Simulation summary

Crystal; Space group; Case; lab value; Method; Result
HfPtPb; -; (110) film, about 11 Å thick; -; PBEsol; "lattice parameter a 4.526 Å; b 6.400 Å; mean nearest-neighbour distance 2.729 Å; height difference Δz between the highest and lowest atoms 9.885 Å"
L12 Al3Ti; -; -; a = 3.967 Å (metastable L1_2, AuCu3 type, made by mechanical alloying); r2SCAN; lattice parameter a 3.956 Å
Cd3Ni; Pm-3m; point defect Au_{Cd}, 4.17% Au doping; -; PBEsol; "lattice parameter a 4.086 Å; average nearest-neighbor distance at the 12-coordinate dopant site 2.870 Å; volume change per atom -0.635 %"
In5PdY3; P31m; -; -; r2SCAN; "lattice parameter a 7.449 Å; cell parameter along the c axis 4.498 Å"
CoRh2Ru; P4/mmm; -; -; r2SCAN; "lattice parameter a 2.676 Å; cell parameter along the c axis 7.336 Å"
BiO4V; C2; point defect Sb_{Bi}, 1 in every 4 substituted; -; HSE06; "lattice parameter a 7.936 Å; b 5.802 Å; cell parameter along the c axis 5.330 Å; average nearest-neighbor distance at the 4-coordinate dopant site 2.094 Å; volume change per atom 2.170 %"
C5Si2TiW2; R3m; -; -; r2SCAN; "lattice parameter a 3.150 Å; cell parameter along the c axis 41.49 Å"
Ge2IrTi6; P-62m; -; -; r2SCAN; "lattice parameter a 7.251 Å; cell parameter along the c axis 3.216 Å"
γ-Ba4O9Ta2; P63/m; point defect Pb_{Ta}, 1 in every 4 substituted; -; r2SCAN; "lattice parameter a 6.129 Å; cell parameter along the c axis 16.71 Å; average nearest-neighbor distance at the 3-coordinate dopant site 2.089 Å; volume change per atom 2.216 %"
BaSnO3; I4/mcm; Cl substituting for O (site 2 of 2), 1 in 18; -; PBEsol; "lattice parameter a 5.963 Å; cell parameter along the c axis 8.357 Å; average nearest-neighbor distance at the 2-coordinate dopant site 2.442 Å; volume change per atom 5.791 %"
Al2BaMgSi; Imm2; -; -; r2SCAN; "lattice parameter a 4.592 Å; b 4.632 Å; cell parameter along the c axis 11.13 Å"
MgRh5Y4; P4/mmm; point defect Hf_{Y} (14-fold site), 1 in every 16 substituted; -; r2SCAN; "lattice parameter a 3.356 Å; cell parameter along the c axis 16.66 Å; average nearest-neighbor distance at the 14-coordinate dopant site 3.039 Å; volume change per atom -0.762 %"
NbO10Ta3; Cm; point defect N_{O} (site 8 of 8), 10% N doping; -; r2SCAN; "lattice parameter a 7.664 Å; b 7.743 Å; cell parameter along the c axis 6.899 Å; average nearest-neighbor distance at the 2-coordinate dopant site 1.950 Å; volume change per atom 1.241 %"
Fe2PtNi5; Cmmm; Ru substituting for Fe, 12.5% Ru; -; PBEsol; "lattice parameter a 7.169 Å; b 7.150 Å; cell parameter along the c axis 3.556 Å; average nearest-neighbor distance at the 12-coordinate dopant site 2.543 Å; volume change per atom 0.858 %"
Hf3TiS3Se5; -; N substituting for Se (site 1 of 5) in a sheet, 1 in 15; -; r2SCAN; "lattice parameter a 3.652 Å; b 12.59 Å; height difference Δz between the highest and lowest atoms 3.334 Å; average nearest-neighbor distance at the 3-coordinate dopant site 1.965 Å; per-atom area change ΔA/A0 -1.862 %"
BCuSSe; I212121; -; -; r2SCAN; "lattice parameter a 5.033 Å; b 5.236 Å; cell parameter along the c axis 9.355 Å"
AuOSc3; I4/mcm; -; -; r2SCAN; "lattice parameter a 6.122 Å; cell parameter along the c axis 8.855 Å"
InN2Zr3; P63/mmc; point defect P_{N}, 1 in every 12 substituted; -; r2SCAN; "lattice parameter a 3.297 Å; cell parameter along the c axis 20.40 Å; average nearest-neighbor distance at the 6-coordinate dopant site 2.477 Å; volume change per atom 2.545 %"
CaTi2O4; Cmcm; Mg substituting for Ca, 1 in 6; -; r2SCAN; "lattice parameter a 3.043 Å; b 9.687 Å; cell parameter along the c axis 10.02 Å; average nearest-neighbor distance at the 6-coordinate dopant site 2.231 Å; volume change per atom -1.280 %"
As8B2Ga3In3; Pm; -; -; r2SCAN; "lattice parameter a 6.951 Å; b 3.954 Å; cell parameter along the c axis 13.13 Å"
Nb3Te; Pm-3n; Y substituting for Nb, 1 in 24; -; r2SCAN; "lattice parameter a 5.296 Å; average nearest-neighbor distance at the 14-coordinate dopant site 3.115 Å; volume change per atom 1.515 %"
BrCs3H2; P-3m1; point defect Ba_{Cs} (next to 6 H), 1 in every 12 substituted; -; r2SCAN; "lattice parameter a 4.695 Å; cell parameter along the c axis 11.80 Å; average nearest-neighbor distance at the 6-coordinate dopant site 2.787 Å; volume change per atom -1.130 %"
AgCu8; I4/mmm; -; -; r2SCAN; "lattice parameter a 2.629 Å; cell parameter along the c axis 31.58 Å"
As2Ga5In2Sb5; Imm2; point defect Se_{As}, 1 in every 4 substituted; -; r2SCAN; "lattice parameter a 4.371 Å; b 30.44 Å; cell parameter along the c axis 6.125 Å; average nearest-neighbor distance at the 4-coordinate dopant site 2.665 Å; volume change per atom 1.326 %"
PSnTe2Y4; P2/m; point defect Se_{Te} (site 1 of 2), 1 in every 8 substituted; -; r2SCAN; "lattice parameter a 7.397 Å; b 4.257 Å; cell parameter along the c axis 7.484 Å; average nearest-neighbor distance at the 6-coordinate dopant site 3.108 Å; volume change per atom -1.008 %"
Hf2SSe7Zr2; P3m1; point defect As_{Se} (site 2 of 7), 1 in every 28 substituted; -; r2SCAN+D3(BJ); "lattice parameter a 3.754 Å; cell parameter along the c axis 24.33 Å; average nearest-neighbor distance at the 3-coordinate dopant site 2.688 Å; volume change per atom -1.102 %"
C6Ta4TiW; P3m1; point defect Zr_{Ta} (site 2 of 4), 1 in every 16 substituted; -; r2SCAN; "lattice parameter a 3.138 Å; cell parameter along the c axis 15.34 Å; average nearest-neighbor distance at the 6-coordinate dopant site 2.273 Å; volume change per atom 0.634 %"
akimotoite (MgO3Si); -; point defect Ag_{Si}, 1 in every 8 substituted; -; r2SCAN; "lattice parameter a 4.803 Å; cell parameter along the c axis 13.61 Å; average nearest-neighbor distance at the 6-coordinate dopant site 2.042 Å; volume change per atom 3.434 %"
As2Ca2Sr; P-3m1; point defect Mg_{Ca}, 1 in every 12 substituted; -; r2SCAN; "lattice parameter a 4.780 Å; cell parameter along the c axis 7.625 Å; average nearest-neighbor distance at the 4-coordinate dopant site 2.809 Å; volume change per atom -1.395 %"
Ni3Sn-type InTi3; -; -; a = 5.89 Å (D0_19 (Ni3Sn type), 298 K, X-ray diffraction); r2SCAN; "lattice parameter a 5.904 Å; cell parameter along the c axis 4.777 Å"
RhScSi3; Cmmm; point defect Pt_{Rh}, 10% Pt doping; -; r2SCAN; "lattice parameter a 3.949 Å; b 21.45 Å; cell parameter along the c axis 3.908 Å; average nearest-neighbor distance at the 5-coordinate dopant site 2.372 Å; volume change per atom 0.247 %"
Cd2Mg2S3Se; P3m1; point defect In_{Cd} (next to 1 S and 3 Se), 1 in every 8 substituted; -; r2SCAN; "lattice parameter a 4.134 Å; cell parameter along the c axis 13.58 Å; average nearest-neighbor distance at the 4-coordinate dopant site 2.706 Å; volume change per atom 1.016 %"